r2SCAN meta-GGA run on Cd2Hg2Zn3Te7 (space group Cm), neutral Cd vacancy (site 1 of 2), 42-atom cell finished: mean outward NN displacement Δr around the defect = -0.273 angstrom, largest atomic shift in the host crystal = 0.305 angstrom
MS-PBEl run on Cs2CdSnCl6 (space group Fm-3m), I atom occupying a Cl lattice site (I_{Cl}), 1/18 substitution (remark: doubtful: it includes the strain energy of another functional's geometry) finished: energy of substitution = 0.93 eV
WC run on In2GaN3 (space group C2221), neutral native Ga interstitial (Ga_{i}), 24-atom simulation cell, with respect to the elemental phases (remark: doubtful: it includes the strain energy of another functional's geometry) finished: energy of formation = 5.79 eV
DFT (PBEsol) run on Cu3Nb2O8 (space group P-1), Co atom occupying a Nb lattice site (Co_{Nb}), 1/4 substitution (remark: not the ground state) finished: a-axis length = 5.145 angstrom, b = 5.323 angstrom, unit cell dimension c = 5.878 angstrom, doped-site bond distance d_avg, averaged over the 6 nearest neighbours = 1.899 angstrom, change in average atomic volume = -4.050 %
MACE-MPA-0 (machine-learned potential) run on SnGe (space group P3m1), neutral Sn interstitial, 36-atom cell, Ge-rich (remark: doubtful: the cell, or its vacuum, may be too small for this result) finished: energy of formation = 1.29 eV
r2SCAN meta-GGA run on YLuCl5F (space group I4mm) (remark: doubtful: the cell and its end members may not have kept one structure) finished: mixing energy relative to YLuF6 and YLuCl6 in the Fm-3m structure = 13.79 meV per atom
r2SCAN meta-GGA run on barium iron niobate (Ba2FeNbO6) (space group Fm-3m), Sn atom occupying a Nb lattice site (Sn_{Nb}), 1/4 substitution (remark: not the ground state) finished: computed largest gap near E_F = 0.634 eV, computed E_LUMO − E_HOMO = 0.000 eV
HSE06 hybrid DFT run on Mg2CdZn2Te5 (space group P1), In substituting for Zn (site 1 of 2), 1 in 6 finished: computed largest gap near E_F = 1.429 eV, computed E_LUMO − E_HOMO = 0.000 eV
HSE06 hybrid DFT run on orthorhombic perovskite BTO, Er atom occupying a Ti lattice site (Er_{Ti}), 1/8 substitution finished: computed largest gap near E_F = 1.272 eV, computed E_LUMO − E_HOMO = 1.222 eV, total spin moment per cell = 4 μB, max. atomic spin moment m_s = 3.413 μB; vs observed: undoped BaTiO3 (tetragonal, P4mm): band gap 3.2 eV (approximate)
vdW-DF-cx run on AgBiSBr2 (space group Cmcm), Cl atom occupying a S lattice site (Cl_{S}), 1/6 substitution (remark: doubtful: it includes the strain energy of another functional's geometry) finished: energy of substitution = 0.16 eV
HSE06 hybrid DFT run on HfMo2 (space group Fd-3m), neutral H interstitial, 24-atom cell finished: DOS within ~0.4 eV of E_F = 0.386 states/eV per atom
PET-OMat-S (machine-learned potential) run on PdNi2S4 (space group I41/amd), neutral Ni antisite on the Pd site (Ni_{Pd}), 28-atom simulation cell, with respect to the elemental phases finished: energy of formation = -0.21 eV
r2SCAN meta-GGA run on PdTa2Te6 (space group C2/m), 2D slab, 2-layer-thick film finished: DOS within ~0.2 eV of E_F = 0.234 states/eV per atom
r2SCAN meta-GGA run on (010) Mg7Zn2Al2 surface (space group C2/m), 8.2 Å slab finished: avg. NN distance r_NN = 2.743 angstrom, slab thickness between the outermost nuclei = 6.926 angstrom, min. internuclear distance = 2.668 angstrom
SevenNet-0 (machine-learned potential) run on (10-10) Sr2LaAg6 surface (space group P6/mmm), 21.3 Å slab finished: E_surf = 0.55 J m-2
MACE-MPA-0+D3(BJ) (machine-learned potential) run on RbScTe2 (space group P63/mmc) (remark: without LO-TO splitting) finished: highest Γ-point phonon frequency = 238 cm⁻¹